Q: What does HSE06+D3(BJ) give for C10H10F6IN2P (C2/m, #12) (ε_biax = -1.5% in the (100) plane) (remark: doubtful)?
A: The directional harmonic mean hole mass ⟨1/m_h*⟩⁻¹ is 1.641 m₀.